DFT results

According to r²SCAN, a (001) slab of Ni4YP4 [P4/mmm] (remark: on (001), next to P) has a dissociative chemisorption energy of H2S with fragments on neighbouring sites at the r²SCAN level of -0.83 eV.

According to r²SCAN, ReLaBa2O6 [P21] has a maximum magnetic moment on an individual atom of 0.86 μ_B, a saturation magnetisation μ_0M_s of 0.00 T and an E(lowest non-FM order) − E(FM) of -7 meV per magnetic atom.

At the HSE level, Lu2SrS4 [Cmcm] shows a theoretical minimum direct band gap of 2.58 eV and a theoretical band gap with SOC of 2.17 eV.

According to r²SCAN, Sn4Au4MnLi3 [P-43m] has a formation energy from the elements of -0.37 eV/atom.

According to r2SCAN+rVV10, a (01-15) slab of SnAg2Cl6 [R-3] has an E_surf of 0.22 J/m².

At the r²SCAN level, V2MgN3 [Cm] shows a maximum magnetic moment on an individual atom of 0.95 μ_B and a saturation magnetisation μ_0M_s of 0.00 T.

According to r²SCAN, Bi18Zr27Cs2N18 [C2/m] has an elongation of the equilibrium crystal shape of 1.12, a flatness of the minimum-surface-energy crystal shape of 4, an area fraction of the dominant facet family in the Wulff shape of 67 %, a surface energy weighted by Wulff facet area fractions of 0.26 J/m², a formation energy of a 5-nanometer particle of -1.122 eV/atom and a sphericity of the Wulff shape of 0.63.

According to r²SCAN, FeMnGe [P-3m1] has a total magnetic moment per atom of 0.56 μ_B/atom.

According to r²SCAN, the (20-3) surface of Ti6Ru6OsAl [C2/m] has an E_surf of 2.96 J/m².

At the r2SCAN+rVV10 level, a neutral Te monovacancy (V_Te) in Ba3Ge4Te [Pnma] shows a ΔM_tot per vacancy of 0.00 μ_B.

At the r2SCAN+rVV10 level, HgCdSnGeAs4 [I-4] shows a bulk modulus K of 60 GPa.

At the HSE level, Ga11Bi12BO48 [Cmm2] (no spin) shows a formation energy from the elements of -1.14 eV/atom.

According to r²SCAN, a (111) slab of MoTiZr2Si2 [P-4m2] has a vacuum work function of 4.31 eV.

At the r²SCAN level, a (211) slab of tetragonal Mo2B [I4/mcm] shows a vacuum work function of 4.69 eV.

According to HSE, Ga8SbAs7 [Pmn21] has a theoretical band gap with SOC of 0.43 eV.

At the HSE level, Be4MgSe2S3 [Imm2] shows a theoretical minimum direct band gap of 3.56 eV.

According to HSE, Al4Zn3O9 [P-1] has a theoretical minimum direct band gap of 5.18 eV, a density ρ of 4.91 g/cc and a formation energy ΔE_cp relative to the most competing phases of 70 meV atom⁻¹.

At the r²SCAN level, V3Mg4CuO12 [I-42d] shows a density ρ of 3.80 g/cc, a formation energy ΔE_cp relative to the most competing phases of 33 meV atom⁻¹ and a cohesive energy E_c of 5.55 eV/atom.

At the r2SCAN+rVV10 level, Al4PS2Br5 [Cmc21] shows a bulk modulus K of 15 GPa.

According to r²SCAN, CdCu2SiTeSe3 [Cm] has a formation energy from the elements of -0.40 eV/atom.

According to r²SCAN, Ti8Na2Cs3O18 [Cm] (remark: with most of the surface rearranged) has an elongation of the equilibrium crystal shape of 1.1, a flatness of the minimum-surface-energy crystal shape of 2.51, an area fraction of the dominant facet family in the Wulff shape of 53 %, a surface energy weighted by Wulff facet area fractions of 0.38 J/m², a formation energy of a 5-nanometer particle of -2.931 eV/atom and a sphericity of the Wulff shape of 0.74.

According to HSE, InNaTe [Pnma] has a theoretical minimum direct band gap of 0.33 eV and a theoretical band gap with SOC of 0.30 eV.

At the r²SCAN level, Ti2PtMgLi2O8 [P43212] shows a total magnetic moment per atom of 0.00 μ_B/atom.

At the GGA-PBEsol level, Ca12Si3O20H4 [P-421c] shows a total magnetic moment per atom of 0.00 μ_B/atom.